Calculated properties

At the DFT (r2SCAN) level, CsNaCd2Sb2 (P-3m1) (-1.5% uniaxial strain along [1-100]) shows an a-axis length of 4.829 Å, a lattice parameter c of 9.620 Å, a D_calc of 5.284 g/cm³, an average nearest-neighbor distance of 3.081 Å, a shortest Cd–neighbor distance in the first coordination shell of 2.847 Å and a maximum first-shell bond length around cadmium of 3.459 Å.